Calculated properties

NaGdFe2Ti4O12 (P42mc) | r²SCAN+U (remark: the magnetic order is undecided) | magnetic moment per atom: 0.8 μ_B/atom
orthorhombic GdLu3O6 (Ibca) | r2SCAN (remark: the magnetic order is undecided) | magnetic moment per atom: 0.7 μ_B/atom
orthorhombic GeSiSe3 (Imma) | r2SCAN | magnetic moment per atom: 0.0 μ_B/atom
rhombohedral indium hydroxide (In(OH)3) (R-3) | r2SCAN | magnetic moment per atom: 0.0 μ_B/atom
rutile-type vanadium(II) fluoride | r²SCAN+U | magnetic moment per atom: 0.0 μ_B/atom
cubic Zn4P2Te (Fd-3m) | r²SCAN+rVV10 | magnetic moment per atom: 0.0 μ_B/atom
cubic Sc3Al5O12 (Ia-3d) | r2SCAN | magnetic moment per atom: 0.0 μ_B/atom
rhombohedral La3Pd4 (R-3) | r2SCAN | magnetic moment per atom: 0.0 μ_B/atom